Computed values

Within DFT (LDA), monoclinic CoPtSi2 (Pm) (at 3 GPa) is found to have a volume per atom of 12.7 Å^3/atom.